DFT results

Ta3Ni2 (I4/mmm) by HSE → elastic constant C33 286.9 GPa, elastic constant C44 114.5 GPa, Poisson's ratio (Hill average) 0.321
ordered Mg0.25Zn0.75S (C2/m) by DFT-LDA → volume 15.9 Å³ per atom
Ir3Au (R-3m) by SevenNet-0 (machine-learned potential) → lowest optical phonon at the zone centre (negative if imaginary) 36.04 cm⁻¹
ordered MgHf0.5Ti0.5N2 (P2/m), +1.5% uniaxial strain along [001], other dimensions held by B3PW91 → calculated band gap 2.02 eV